DFT results

| compound | symmetry | functional | result |
|---|---|---|---|
| AuPtZn | Amm2 | DFT-r2SCAN | average QTAIM atomic volume of Pt 18.0 Å³; average QTAIM atomic volume of Au 17.5 Å³; average QTAIM atomic volume of Zn 10.7 Å³ |
| Rb2U2SnTe6 | C2/m | r2SCAN+rVV10 | average QTAIM atomic volume of Rb 30.8 Å³; average QTAIM atomic volume of U 23.2 Å³; average QTAIM atomic volume of Sn 25.9 Å³; average QTAIM atomic volume of Te 49.0 Å³ |
| AsScY | I4/mmm | DFT-r2SCAN | average QTAIM atomic volume of Y 18.2 Å³; average QTAIM atomic volume of Sc 14.9 Å³; average QTAIM atomic volume of As 33.0 Å³ |
| C₁₇H₁₉NO₂ | Cc | r2SCAN+rVV10 | average QTAIM atomic volume of C 10.0 Å³; average QTAIM atomic volume of H 6.5 Å³; average QTAIM atomic volume of O 15.1 Å³; average QTAIM atomic volume of N 9.9 Å³ |
| Rb2Cu2CrTe4 | C2/m | r2SCAN+rVV10 | average QTAIM atomic volume of Rb 27.8 Å³; average QTAIM atomic volume of Cu 14.9 Å³; average QTAIM atomic volume of Cr 12.5 Å³; average QTAIM atomic volume of Te 38.5 Å³ |
| Ir₃RhSi₄ | Pm | DFT-r2SCAN | average QTAIM atomic volume of Rh 16.4 Å³; average QTAIM atomic volume of Ir 19.2 Å³; average QTAIM atomic volume of Si 9.4 Å³ |
| Th4Si3S | I4/mmm | DFT-r2SCAN | average QTAIM atomic volume of Th 24.3 Å³; average QTAIM atomic volume of Si 30.2 Å³; average QTAIM atomic volume of S 26.3 Å³ |
| AgAlCu₂Se₄ | I4̄2m | DFT-r2SCAN | average QTAIM atomic volume of Ag 21.9 Å³; average QTAIM atomic volume of Cu 14.7 Å³; average QTAIM atomic volume of Al 6.5 Å³; average QTAIM atomic volume of Se 30.2 Å³ |
| BaRuZnP | P4/nmm | DFT-r2SCAN | average QTAIM atomic volume of Ba 29.0 Å³; average QTAIM atomic volume of Ru 16.6 Å³; average QTAIM atomic volume of Zn 29.1 Å³; average QTAIM atomic volume of P 21.0 Å³ |
| AgHg2PdF8 | P2/m | DFT-r2SCAN | average QTAIM atomic volume of Ag 19.9 Å³; average QTAIM atomic volume of Hg 18.8 Å³; average QTAIM atomic volume of Pd 12.6 Å³; average QTAIM atomic volume of F 14.0 Å³ |
| α-AgS₂Sb | C2/c | DFT-r2SCAN | average QTAIM atomic volume of Ag 22.1 Å³; average QTAIM atomic volume of Sb 24.0 Å³; average QTAIM atomic volume of S 25.5 Å³ |
| Ag₅Ca₄Sn₃ | Cm | DFT-r2SCAN | average QTAIM atomic volume of Ca 15.0 Å³; average QTAIM atomic volume of Ag 27.2 Å³; average QTAIM atomic volume of Sn 32.1 Å³ |
| As₂Ba₆PTe | P2₁/c | r2SCAN+rVV10 | average QTAIM atomic volume of Ba 35.0 Å³; average QTAIM atomic volume of As 54.6 Å³; average QTAIM atomic volume of P 43.1 Å³; average QTAIM atomic volume of Te 55.0 Å³ |
| double perovskite Ca₂INaO₆ | - | DFT-r2SCAN | average QTAIM atomic volume of Na 7.5 Å³; average QTAIM atomic volume of Ca 12.0 Å³; average QTAIM atomic volume of I 8.2 Å³; average QTAIM atomic volume of O 14.5 Å³ |
| GdKO₁₂P₄ | C2/c | DFT-r2SCAN | average QTAIM atomic volume of K 20.7 Å³; average QTAIM atomic volume of Gd 14.0 Å³; average QTAIM atomic volume of P 2.9 Å³; average QTAIM atomic volume of O 16.0 Å³ |
| IrP₂Si₃ | P1 | DFT-r2SCAN | average QTAIM atomic volume of Ir 21.7 Å³; average QTAIM atomic volume of Si 11.5 Å³; average QTAIM atomic volume of P 22.0 Å³ |
| C₃Pu₂ | I4̄3d | DFT-r2SCAN | average QTAIM atomic volume of Pu 18.7 Å³; average QTAIM atomic volume of C 11.3 Å³ |
| Bi₂SnTi₈ | C2/m | DFT-r2SCAN | average QTAIM atomic volume of Ti 15.2 Å³; average QTAIM atomic volume of Sn 27.4 Å³; average QTAIM atomic volume of Bi 29.9 Å³ |
| C6H4I2N2O2 | P21/c | r2SCAN+rVV10 | average QTAIM atomic volume of C 10.0 Å³; average QTAIM atomic volume of H 5.0 Å³; average QTAIM atomic volume of O 16.1 Å³; average QTAIM atomic volume of N 10.6 Å³; average QTAIM atomic volume of I 44.9 Å³ |
| K4Sr(CN2)3 | Im-3m | DFT-r2SCAN | average QTAIM atomic volume of K 19.1 Å³; average QTAIM atomic volume of Sr 17.1 Å³; average QTAIM atomic volume of C 8.2 Å³; average QTAIM atomic volume of N 19.5 Å³ |
| Ca₅LaMg₆ | Immm | DFT-r2SCAN | average QTAIM atomic volume of Ca 18.3 Å³; average QTAIM atomic volume of La 35.3 Å³; average QTAIM atomic volume of Mg 41.8 Å³ |
| AuMg₃Pt | Fmmm | DFT-r2SCAN | average QTAIM atomic volume of Mg 6.5 Å³; average QTAIM atomic volume of Pt 37.2 Å³; average QTAIM atomic volume of Au 35.7 Å³ |
| Cs4RbK3Cl8 | R-3m | r2SCAN+rVV10 | average QTAIM atomic volume of Cs 39.1 Å³; average QTAIM atomic volume of Rb 28.2 Å³; average QTAIM atomic volume of K 22.3 Å³; average QTAIM atomic volume of Cl 39.6 Å³ |
| Na3Bi2NpS6 | C2/m | DFT-r2SCAN | average QTAIM atomic volume of Na 9.5 Å³; average QTAIM atomic volume of Bi 21.8 Å³; average QTAIM atomic volume of Np 21.1 Å³; average QTAIM atomic volume of S 32.4 Å³ |